Calculated properties

RPBE run on a single Pd adatom on Ni(100) finished: d_min(adatom–Ni) at the saddle point of the lowest-energy hopping path = 2.41 Å, perpendicular height at the transition state for the most favourable hop, referenced to the clean surface's highest atom = 1.95 Å, Bader charge in the transition state (TS) of the easiest hop = -0.16 e, adatom spin moment magnitude (Hirshfeld) at the lowest-barrier hopping saddle point = 0.22 Bohr magnetons